Simulation summary

La₈NiGa₂ in C2/m / r2SCAN / mean La Bader volume: 29.3 Å^3 / mean Ni Bader volume: 27.3 Å^3 / mean Ga Bader volume: 32.6 Å^3
V₂MoCr in P4/mmm / r2SCAN / mean V Bader volume: 11.2 Å^3 / mean Mo Bader volume: 17.8 Å^3 / mean Cr Bader volume: 14.2 Å^3
NaTl2RhF6 in Fm-3m / r2SCAN / mean Na Bader volume: 7.6 Å^3 / mean Tl Bader volume: 26.3 Å^3 / mean Rh Bader volume: 11.4 Å^3 / mean F Bader volume: 13.5 Å^3
Ag₆TcCl₁₂ in R3̄ / r2SCAN+rVV10 / mean Ag Bader volume: 18.9 Å^3 / mean Tc Bader volume: 12.3 Å^3 / mean Cl Bader volume: 25.6 Å^3
KTlGeF₆ in P312 / r2SCAN / mean K Bader volume: 19.8 Å^3 / mean Tl Bader volume: 33.6 Å^3 / mean Ge Bader volume: 5.5 Å^3 / mean F Bader volume: 16.6 Å^3
Sn₃P₄ in R3̄m / r2SCAN+rVV10 / mean Sn Bader volume: 22.5 Å^3 / mean P Bader volume: 25.0 Å^3
Hf₃Rh₂IrGa₃ in P6̄2m / r2SCAN / mean Hf Bader volume: 13.4 Å^3 / mean Rh Bader volume: 21.2 Å^3 / mean Ir Bader volume: 21.7 Å^3 / mean Ga Bader volume: 14.9 Å^3
CsSrBr₃ in Pnma / r2SCAN+rVV10 / mean Cs Bader volume: 40.6 Å^3 / mean Sr Bader volume: 19.1 Å^3 / mean Br Bader volume: 45.4 Å^3